Relaxed structures from a DFT study of La on Hf's site next to Nb on Hf's site in HfO2 (P21/c)

They can include metastable forms, forms that only their symmetry keeps from distorting, and reference structures, such as a clean host or a free molecule. Many lattices were held, and may come from another functional. Learned potentials proposed many of the starting structures, and made any amorphous part.

A supercell with the defect (46 Hf, 1 La, 1 Nb and 96 O atoms, charge +2, net moment 2 μB), relaxed in HSE06:
144
Lattice="-4.2489 10.3633 -5.2169 4.2489 10.3633 5.2169 11.0918 -5.1816 -5.2374" pbc="T T T"
La 7.863 5.259 -8.992
O 6.13 6.557 -7.89
O 6.553 3.717 -7.685
O 6.692 9.048 -7.735
O 8.51 11.305 -7.074
O 8.484 0.865 -7.034
O 3.357 6.024 -7.042
O 8.556 6.065 -6.89
Hf 5.068 10.103 -6.765
Hf 5.09 4.97 -6.75
Hf 7.294 2.342 -6.278
Hf 2.216 7.549 -6.334
Hf 7.299 7.548 -6.296
O 9.037 -1.718 -6.041
O 3.913 3.464 -6.022
O 9.022 3.46 -6.031
O 3.917 8.611 -6.04
O -1.29 8.71 -5.97
O 9.018 8.68 -6.022
O 10.898 -3.84 -5.442
O 0.636 6.418 -5.364
O 5.694 11.591 -5.35
O 5.739 1.241 -5.327
O 10.857 1.256 -5.336
O 5.736 6.423 -5.314
O 10.899 6.47 -5.304
O 10.83 11.583 -5.335
O 0.61 11.65 -5.327
O 6.226 3.921 -5.094
O 1.101 9.095 -5.132
O 6.207 9.096 -5.119
O 8.02 12.047 -4.476
O 8.044 1.713 -4.401
O 2.923 6.902 -4.427
O 8.037 6.934 -4.388
O 2.93 12.095 -4.43
O -2.008 12.287 -4.419
Hf -0.412 7.845 -4.25
Hf 9.791 -2.391 -4.145
Hf 4.663 2.806 -4.142
Hf 9.744 2.808 -4.137
Hf 4.641 7.987 -4.139
Hf 9.758 8.001 -4.132
Hf 9.71 13.088 -4.085
Hf 4.646 13.169 -4.144
Nb -0.438 13.257 -4.115
Hf 6.871 0.196 -3.692
Hf 11.97 0.222 -3.719
Hf 1.797 5.379 -3.695
Hf 6.873 5.407 -3.699
Hf 11.999 5.406 -3.679
Hf 1.741 10.619 -3.725
Hf 6.856 10.552 -3.692
Hf 11.986 10.562 -3.698
Hf 6.878 15.758 -3.714
O 8.586 14.657 -3.46
O 8.599 -0.892 -3.425
O 3.492 4.306 -3.402
O 8.6 4.336 -3.437
O 3.449 9.501 -3.433
O 8.583 9.488 -3.405
O 3.474 14.679 -3.424
O -1.13 9.495 -3.298
O 0.197 11.837 -2.76
O 5.308 1.331 -2.721
O 10.402 1.308 -2.743
O 0.226 6.541 -2.724
O 5.305 6.529 -2.721
O 10.434 6.514 -2.722
O 10.409 11.637 -2.73
O 5.302 11.694 -2.742
O 5.31 16.877 -2.737
O 5.785 -1.34 -2.507
O 10.872 3.82 -2.505
O 0.69 3.859 -2.505
O 5.799 3.854 -2.48
O 5.766 9.033 -2.51
O 10.908 9.022 -2.511
O 5.786 14.203 -2.522
O 0.662 14.254 -2.493
O 0.732 9.128 -2.427
O 7.606 0.844 -1.808
O 2.495 0.885 -1.788
O 2.519 6.046 -1.811
O 7.605 6.047 -1.797
O 12.738 6.039 -1.805
O 2.473 11.245 -1.826
O 7.622 11.241 -1.832
O 2.509 16.423 -1.792
Hf 4.202 10.166 -1.551
Hf 4.238 15.315 -1.56
Hf 4.219 -0.204 -1.529
Hf -0.9 4.963 -1.523
Hf 4.263 5.001 -1.538
Hf 9.325 4.976 -1.539
Hf 9.33 10.138 -1.532
Hf -0.892 15.337 -1.491
Hf -0.87 10.184 -1.347
Hf 11.419 2.305 -1.126
Hf 1.379 2.446 -1.113
Hf 6.453 2.364 -1.101
Hf 1.351 7.516 -1.051
Hf 6.447 7.57 -1.09
Hf 11.557 7.566 -1.079
Hf 6.453 12.74 -1.097
Hf 1.347 12.769 -1.075
Hf 1.283 17.92 -1.117
O 3.125 3.492 -0.784
O 8.167 3.453 -0.82
O 13.106 3.571 -0.813
O 8.156 8.646 -0.801
O 3.02 8.664 -0.798
O 3.057 13.829 -0.816
O 4.891 6.442 -0.108
O 9.995 6.429 -0.119
O 4.882 11.628 -0.14
O 0.003 19.32 -0.076
O 0.275 3.945 0.11
O 10.479 3.904 0.089
O 5.346 9.118 0.085
O 10.475 9.094 0.1
O 0.256 14.286 0.12
O 5.367 14.295 0.095
O 5.334 3.915 0.163
O 0.243 9.108 0.164
O 2.097 6.871 0.779
O 7.181 6.924 0.809
O 12.317 6.894 0.785
O 2.103 12.073 0.81
O 7.194 12.088 0.79
O 2.009 17.348 0.829
Hf 3.806 8 1.066
Hf 8.907 7.987 1.077
Hf 3.806 13.179 1.057
Hf 6.025 5.428 1.54
Hf 6.033 10.578 1.495
O 2.677 4.314 1.773
O 2.606 9.461 1.846
O 7.736 9.496 1.818
O 2.644 14.708 1.786
O 4.44 6.542 2.501
O 4.467 11.707 2.453
O 4.955 9.052 2.672
Hf 3.421 10.248 3.619
